formula & symmetry & theory & softest optical mode frequency at q = 0 (negative if unstable) [1/cm] & direction-averaged optical dielectric constant & directionally averaged long-wavelength refractive index & birefringence (n$_e$ − n$_o$) \\
\hline
CsAcS$_2$ & P6$_3$/mmc & GGA-PBEsol & 29.19 & 4.661 & 2.159 & -0.144 \\